First-principles data

Calculations on La on Ti's site in a stack of monoclinic HfO2(001) between Ti3AlC(001) electrodes (in the electrode's outer plane at interface 1, at a site bonded to 4 Al + 1 C + 1 O, 7.5×10¹³ per cm²) with LAK (remark: one site in one model) yield an atoms-in-molecules (AIM) net charge on the lanthanum atom of 1.33 e.